Simulation summary

ωB97M-V//ωB97X-D3(BJ) run on gaseous SiClBrI, name: bromochloroiodosilyl radical finished: rms radius of the hole orbital for vertical ionization = 2.1 Å
ωB97M-V//ωB97X-D3(BJ) run on gaseous La(SiH3)Cl2, name: dichloro(silyl)lanthanum finished: rms radius of the hole orbital for vertical ionization = 1.8 Å
ωB97M-V//ωB97X-D3(BJ) run on gaseous SiFBrI, name: bromofluoroiodosilyl radical finished: rms radius of the hole orbital for vertical ionization = 2.0 Å
ωB97M-V//ωB97X-D3(BJ) run on gaseous Nb(SiH3)F4, name: tetrafluoro(silyl)niobium finished: rms radius of the hole orbital for vertical ionization = 1.7 Å